Calculated properties

r2SCAN+rVV10 with HSE06 band edges gives C (0001) [P6_3/mmc] on GeAsSe (001) [Pnna] (remark: this method failed a lab check: a barrier's change between two metals on one substrate) an electron barrier of 0.716 eV and a hole barrier of 1.56 eV.